Calculated properties

pre-perovskite TiPbO3, vanadium atom occupying a Ti lattice site, 12.5% V-doped; GGA-PBE; net μ_spin per cell 1 μB
LiV2O5 [Pnma], W substituting for V (8-fold site), 1 in 8; GGA-PBEsol; net μ_spin per cell 4.999 μB; maximum spin magnetic moment on a single atom 1.252 μB
tetragonal perovskite TiBaO3, neutral Ti-on-Ba antisite (Ti_Ba), supercell of 40 atoms; GGA-PBE (remark: doubtful: the moment doesn't fit the electron count, so bands are partly filled on this k-mesh); net μ_spin per cell 1.106 μB; maximum spin magnetic moment on a single atom 0.560 μB
cesium calcium yttrium telluride (CsCaYTe3) [Cmcm], Bi atom occupying a Te lattice site (Bi_Te) (4-fold site), 1-in-18 replacement; r2SCAN+rVV10; net μ_spin per cell 1 μB; maximum spin magnetic moment on a single atom 0.348 μB
ordered Al1.5Ga0.5O3 [R3], Mo atom occupying an Al lattice site (Mo_Al) (site 3 of 3), 1-in-12 replacement; DFT-LDA; net μ_spin per cell 3 μB; maximum spin magnetic moment on a single atom 2.806 μB
willemite-II Si3N4, neutral vacancy on the N sublattice (V_N), supercell of 28 atoms; GGA-PBEsol; net μ_spin per cell 0.999 μB; maximum spin magnetic moment on a single atom 0.092 μB
ordered Sn1.5GeSi0.5N4 [Pm], vanadium atom occupying a Sn lattice site (site 3 of 3), 1-in-9 replacement; r2SCAN meta-GGA; net μ_spin per cell 1 μB; maximum spin magnetic moment on a single atom 0.748 μB
β-Ge3N4 [P6_3/m], S atom occupying a N lattice site (S_N) (site 1 of 2), 1-in-16 replacement; GGA-PBE (remark: doubtful); net μ_spin per cell 0.107 μB; maximum spin magnetic moment on a single atom 0.003 μB